According to VASP (PBEsol with hybrid band edges), gallium-doped germanium with a dopant concentration of 10^20.35 cm⁻³, grown at 650 °C under a hydrogen partial pressure of 10^−1 bar and subsequently annealed at 300 °C (remark: in holes, at the solubility limit) has a log10 of the doping limit in cm⁻³ of 20.44.
According to VASP (PBEsol), WS2, doped with 10^20.3 cm⁻³ Nb, grown at 1100 °C with anion share 0.9 (remark: in holes, at the solubility limit) has a log10 of the doping limit in cm⁻³ of 20.97.
According to VASP (PBEsol with hybrid band edges), 4H-SiC:Al,N ([Al] = 10^20.5 cm⁻³, [N] = 10^19 cm⁻³, growth temperature 2200 °C, anion share 0.7) (remark: in holes, at the solubility limit) has a log10 of the doping limit in cm⁻³ of 17.46.
According to HSE (33% exact exchange) defect energies in mass action, SnSe (dopant: Na, doping density: 10^18.68/cm³, growth: 340 °C at anion share 1) (remark: in holes, at the solubility limit) has a log10 of the doping limit in cm⁻³ of 18.98.